{"formula": "SbF⁺ formation from gas-phase SbOF (e⁻ + SbOF → SbF⁺ + O + 2e⁻)", "xc": "ωB97M-V//ωB97X-D3(BJ)", "remark": "not checked against measurements", "thermochemical threshold energy at 0 K [eV]": 13.16}
{"formula": "reaction HCl* → Cl* + H* on Al-terminated θ-CuAl2(001) precovered with 9.6 Cl per nm²", "case": "A = 1.46 nm²", "xc": "RPBE//rev-vdW-DF2", "remark": "the surface itself rearranges; an adsorbed state may be short-lived; the layer has a lower arrangement that the search missed; may include a further rebuilding of the surface", "reverse activation barrier from the separately adsorbed products [eV]": 1.55}
{"formula": "the gas-phase dissociative electron attachment e⁻ + InCl3 → InCl2⁻ + Cl", "xc": "ωB97M-V//ωB97X-D3(BJ)", "remark": "not checked against measurements", "thermochemical threshold energy at 0 K [eV]": 0.38}
{"formula": "0.25 ML O(hcp)/Ru(0001)-(2×2)", "case": "Cl atom (in Cl3Ti; bonded to Ti, and to Ru of the surface; one of 2 alike) of the adsorbed product of the step TiCl4 → TiCl3* + Cl*, at a coverage of 0.99/nm²", "xc": "r2SCAN+rVV10", "remark": "the product may have lower forms", "bond length Cl-Ti [Å]": 2.48, "bond length Cl-Ru (to the surface) [Å]": 2.43, "height above the adsorbate-free surface's top heavy atom [Å]": 1.3}
{"formula": "reaction Mo(NH2)(Cp)* → Mo(Cp)* + NH2* on Mo/N-terminated β-Mo2N(001)", "xc": "r2SCAN+rVV10//rev-vdW-DF2", "remark": "the same calculation in rev-vdW-DF2 missed its lab check", "activation barrier from the adsorbed reactant [eV]": 1.00}
{"formula": "Ga2O3 (amorphous)", "case": "Ga atom (bonded to 5 O; 3.32 Å from the defect) at interstitial H (charge -1; as H on metal; nearest metals Ga at 1.5 Å, Ga at 3.0 Å, Ga at 3.1 Å, Ga at 3.1 Å and Ga at 3.2 Å)", "xc": "r²SCAN", "remark": "such values missed their lab check; a learned potential made the glass; usually not the lowest form at this charge", "quadrupole coupling C_Q of ⁷¹Ga [MHz]": 14.5, "field-gradient asymmetry η": 0.86}
{"formula": "intact N2 molecule in the interstitial space of amorphous In–Ga–Zn oxide (In/Ga/Zn = 1/1/4)", "case": "relative to N2 gas with EF at the conduction band minimum, for a void-adjacent site whose q = 0 configuration is N2 bound end-on to Zn at 2.44 Å, distal N not metal-bound", "xc": "DD-PBE0", "remark": "a learned potential made the glass; not checked against measurements; without dispersion; one site in one model", "formation energy (charge 0) [eV]": 1.70}
{"formula": "PtCl(CO)2 + SiH3Cl abstraction channel of the gas-phase PtCl2(CO)2 + SiH3 reaction", "xc": "CCSD(T)//ωB97X-D3(BJ)", "remark": "the same calculation in ωB97M-V missed its lab check on transition metals' reaction enthalpies; strong spin-orbit coupling is left out", "reaction enthalpy at 298 K [kJ/mol]": -125.3}
{"formula": "gaseous MoCpH", "case": "name: (cyclopentadienyl)hydridomolybdenum", "xc": "ωB97M-V//ωB97X-D3(BJ)", "Mo 4d share of the extra electron's orbital in the relaxed anion [%]": 42, "Mo 5s share of the extra electron's orbital in the relaxed anion [%]": 37, "C 2p share of the extra electron's orbital in the relaxed anion [%]": 12, "share of the extra electron's orbital in the relaxed anion that lies outside the free atoms' occupied shells [%]": 7, "root-mean-square radius of the extra electron's orbital in the relaxed anion [Å]": 2.1}
{"formula": "the gas-phase reaction BH2(OMe) → BH + MeOH", "xc": "CCSD(T)//PBE0-D3(BJ)", "remark": "not checked against measurements", "reaction enthalpy at 298 K [kJ/mol]": 481.2}
{"formula": "cyclic adsorbate cyclo[CH2CH2CH2CH2CH2] on a Mo(111) slab", "xc": "optB88-vdW//rev-vdW-DF2", "remark": "the same calculation in rev-vdW-DF2 missed its lab check", "adsorption energy (negative if bound) [eV]": -0.61, "formation energy (against CH4(g) and H2(g)) [eV]": 2.87}
{"formula": "polar orthorhombic (Pca21) Hf0.5Zr0.5O2 with Mg on 3.12% of the cation sites and compensating vacancies on 1.56% of the O sites", "case": "(111) layer biaxially strained by -2%, one Zr16Hf15MgO63 quasirandom cell, no configurational averaging", "xc": "r²SCAN", "remark": "not checked against measurements", "mean static permittivity (at fixed strain)": 22.6, "static permittivity normal to the film (at fixed strain)": 24.2, "mean optical permittivity": 4.81, "static permittivity along the long axis a (at fixed strain)": 19.3, "static permittivity along b (at fixed strain)": 23.6, "static permittivity along the polar axis c (at fixed strain)": 24.8}
{"formula": "amorphous phase of Na2Si2O5", "case": "reaction Na-O + H2O → Na-OH + H-O of one molecule with one Na-O bond, at one typical 2.33 Å bond of the attacked NaO5 unit, leaving-group O attached to 1 Si and 3 Na, its other bonds at 94°, 101° and 113° to this one", "xc": "r2SCAN on r2SCAN+rVV10 geometries", "remark": "the same calculation in r2SCAN+rVV10 missed its lab check on reaction energies; a learned potential made the glass; other bonds change too; the search is unsure in glasses with a metal; the attacked bond doesn't fully break", "reaction energy (from the free gas and the empty glass, negative if favourable) [eV]": 0.57}
{"formula": "ordered Hf0.5Zr0.5O2", "sg": "Pc", "case": "O interstitial, polar orthorhombic phase, Hf and Zr in alternate (001) planes, charge 0, at a 3-fold site of O, C1 symmetry, local vibrational mode: the only one, mainly a stretch of O-O", "xc": "HSE06 at r2SCAN's lattice", "remark": "its lab check passed, but had no case like this; the structure may be metastable in r2SCAN", "harmonic wavenumber [cm-1]": 1051}
{"formula": "isolated HfO2(111) slab of 5 cation planes constructed from the rhombohedral R3 phase", "case": "indexed on a 5.1 × 5.1 × 5.1 Å cell, with 4 H2O taken up on each face per 44 Å² cell, faces named by its polarization as cut", "xc": "r2SCAN+rVV10", "remark": "not checked against measurements; the film left that phase as it relaxed, and what it became depends on the search", "excess energy per surface area (mean of both faces, relative to the crystal and free H2O at 0 K) [J/m²]": -0.563, "energy relative to the bulk monoclinic (P21/c) phase and free H2O at 0 K [meV per cation]": 34.4}
{"formula": "TiO2 in the rutile structure with La on 2 of the Ti sites and 1 O site left vacant in 8 formula units", "case": "lowest-energy arrangement considered, +2% biaxial epitaxial strain, (001) film, SG P1", "xc": "r2SCAN+rVV10", "remark": "not checked against measurements; the rutile cell is partly reconstructed", "strain energy relative to the stress-free cell [meV per formula unit]": 15.7, "mean in-plane stress (positive if tensile) [GPa]": 3.1}
{"formula": "cleavage of the Sc–O bond by H2O2 (O–O bond retained) in water for the Sc(OH)2(H2O)-OSc(OH)2(H2O) cluster model of Sc2O3", "case": "3 additional explicit water molecules, 1 M etchant, pathway in which the metal first binds the incoming group", "xc": "LC-ωPBE-D3(BJ)/SMD//B3LYP-D4", "remark": "this method missed its lab check; includes the metal's uptake of water; the metal may hold too few waters; forms with a further bridge, which can be much lower, were left out", "Gibbs energy of the reactant complex relative to the separated reactants (25 °C) [kJ/mol]": -54.8, "Gibbs energy of the first transition state relative to the separated reactants (Sc-O forms, 25 °C) [kJ/mol]": -31.9, "Gibbs energy of the first intermediate relative to the separated reactants (with the bond whole and a new group other than water on the metal, 25 °C) [kJ/mol]": -54.8, "Gibbs energy of the second transition state relative to the separated reactants (H transfer, 25 °C) [kJ/mol]": -49.0, "Gibbs energy of the second intermediate relative to the separated reactants (with the bond whole and a new group other than water on the metal, 25 °C) [kJ/mol]": -68.5, "Gibbs energy of the third transition state relative to the separated reactants (Sc-O breaks, 25 °C) [kJ/mol]": -25.3}
{"formula": "charge-compensated Zn-doped tetragonal Hf0.5Zr0.5O2 (P42/nmc) with Zn on 6.25% of cation sites and vacancies on 3.12% of O sites", "case": "fully relaxed Hf15Zr15Zn2O62 supercell, one special quasi-random structure", "xc": "LDA", "remark": "not checked against measurements", "mean optical permittivity": 5.29}
{"formula": "the gas-phase protolysis Ir(C2H4)2Cp + HCOOH → Ir(C2H4)2(HCOO) + CpH", "xc": "r2SCAN-D4//ωB97X-D3(BJ)", "remark": "the same calculation in ωB97M-V missed its lab check on transition metals' reaction enthalpies", "reaction enthalpy at 298 K [kJ/mol]": 84.3}
{"formula": "TS1 (Si(OH)2F-OSi(OH)3 + HF, Si–O cleavage, SiO2 cluster model, aq.)", "case": "3 further explicit waters, etchant at 1 mol/L, associative path; at this point: Si-F forms", "xc": "B3LYP-D4/C-PCM", "Si-O distance (bond to the leaving group) [Å]": 1.625, "magnitude of the imaginary frequency [cm-1]": 200, "Si-F distance (forming bond) [Å]": 2.253, "angle between the forming bond and the bond to the leaving group [degrees]": 84}
{"formula": "the reaction Rh(EtCp)(CO)2(g) + 41/2 H2O2(g) → Rh(s) + 9 CO2(g) + 25 H2O(g)", "xc": "RPBE//rev-vdW-DF2", "remark": "this method missed its lab check, putting depositions too far uphill", "electronic reaction energy [eV]": -65.48, "reaction free energy with each gas at 1 bar (200 °C) [eV]": -73.73, "reaction free energy with each gas at 1 bar (300 °C) [eV]": -75.36, "reaction free energy with each gas at 1 bar (400 °C) [eV]": -76.94}
{"formula": "magnesia", "case": "O-site N, charge -1, atom: Mg with 1 N at 2.05 Å and 5 O at 2.14 to 2.15 Å, 2.1 Å from the defect", "xc": "HSE06 ΔSCF on r2SCAN geometries", "remark": "such values missed their lab check, which had only other elements; the frozen core may make Mg's shifts 10 to 20% too large", "core-level Mg 2p binding-energy shift (relative to the perfect crystal) [eV]": -1.02}
{"formula": "aqueous [GaF4(H2O)2]⁻ ion", "case": "singlet state, octahedral geometry", "xc": "B3LYP-D4/C-PCM with 12 explicit outer waters", "mean bond length from Ga to F [Å]": 1.914, "mean bond length from Ga to water [Å]": 2.032, "number of hydrogen bonds donated to the outer waters": 4, "number of hydrogen bonds accepted from the outer waters": 7}
{"formula": "dissociation of adsorbed SiClI2 into adsorbed SiClI and I on Mo/Si-terminated tetragonal MoSi2(110)", "xc": "r2SCAN+rVV10//rev-vdW-DF2", "remark": "not checked against measurements", "reaction energy (each species adsorbed separately) [eV]": 0.17}